According to r2SCAN, Pd4ZnAl3 [R-3m] has a N_4d(EF) of Pd in states/(eV·Pd atom) of 0.22, a N_3d(EF) of Zn in states/(eV·Zn atom) of 0.009 and a N_3p(EF) of Al in states/(eV·Al atom) of 0.36.
According to r2SCAN, tetragonal InY3O [P4/nmm, no. 129] has a N_4d(EF) of Y in states/(eV·Y atom) of 0.39, a N_5s(EF) of In in states/(eV·In atom) of 0.011, a N_5p(EF) of In in states/(eV·In atom) of 0.21 and a N_2p(EF) of O in states/(eV·O atom) of 0.033.
At the r2SCAN level, monoclinic SnPdSr [C2/m, no. 12] shows a N_4d(EF) of Sr in states/(eV·Sr atom) of 0.42, a N_4d(EF) of Pd in states/(eV·Pd atom) of 0.21, a N_5s(EF) of Sn in states/(eV·Sn atom) of 0.053 and a N_5p(EF) of Sn in states/(eV·Sn atom) of 0.54.
At the r2SCAN level, AlV2Se4 [Fd-3m] shows a N_3p(EF) of Al in states/(eV·Al atom) of 0.041, a N_3d(EF) of V in states/(eV·V atom) of 2.12 and a N_4p(EF) of Se in states/(eV·Se atom) of 0.22.